Within PBE+D3(BJ), VSSe [P-6m2] (biaxially strained by +1% in the (0001) plane) is found to have a density of states within about 0.2 eV of the Fermi level of 0.462 states/eV per atom, a spin polarisation near the Fermi level of -33.81 %, a largest spin moment on one atom of 0.801 μB, an energy relative to the unstrained cell of 1.813 meV/atom and a mean in-plane stress, positive in tension of 1.907 GPa.

Within r2SCAN+SOC, Lu₈Te [P-62m] is found to have a density of states within about 0.2 eV of the Fermi level of 0.837 states/eV per atom.

Within GGA-PBE, YRe₂SiC [Cmcm] (uniaxial strain ∥ [100]: +1.5%) is found to have a density of states within about 0.2 eV of the Fermi level of 0.424 states/eV per atom.

B2 CuZn was studied in GGA-PBEsol, where its density of states within about 0.2 eV of the Fermi level equals 0.253 states/eV per atom, its mean Fermi velocity equals 12.81 10⁵ m/s, its Drude plasma energy (mean over directions) equals 9.592 eV and its resistivity times mean free path, ρλ (mean over directions) equals 7.230 10⁻¹⁶ Ω m².

Within LAK, CrMoN₂ [R-3m] (constrained to the CrNbN₂ lattice) is found to have a density of states within about 0.2 eV of the Fermi level of 0.474 states/eV per atom, a mean Fermi velocity of 3.850 10⁵ m/s, a spin polarisation near the Fermi level of 21.68 % and a largest spin moment on one atom of 2.752 μB.

InGaNAs [R3m] (+4.5% [0001]/[1-100] shear strain) was studied in GGA-PBE (remark: doubtful: the k-mesh, or the interpolation on it, may be too coarse), where its density of states within about 0.2 eV of the Fermi level equals 0.108 states/eV per atom.

Within optB88-vdW, Ag6GaSb [Pmm2] (-2.25% uniaxial strain along [100], other dimensions held) is found to have a density of states within about 0.2 eV of the Fermi level of 0.289 states/eV per atom.

1T-titanium ditelluride [P-3m1] (biaxially strained by -1.6% in the (0001) plane) was studied in DFT-LDA, where its density of states within about 0.2 eV of the Fermi level equals 0.510 states/eV per atom and its mean Fermi velocity equals 4.288 10⁵ m/s.

InNbS₂Se₂ [Pm] was studied in PBE+D3(BJ), where its density of states within about 0.2 eV of the Fermi level equals 0.258 states/eV per atom.

NbP (niobium phosphide) [P-6m2] was studied in PW91+SOC, where its density of states within about 0.2 eV of the Fermi level equals 0.263 states/eV per atom.

LuNiC₂ [Amm2] was studied in GGA-PBEsol, where its density of states within about 0.2 eV of the Fermi level equals 0.275 states/eV per atom and its mean Fermi velocity equals 3.904 10⁵ m/s.

NaBiRu₂O₆ [P4mm] was studied in GGA-PBEsol, where its density of states within about 0.2 eV of the Fermi level equals 0.569 states/eV per atom and its spin polarisation near the Fermi level equals -5.49 %.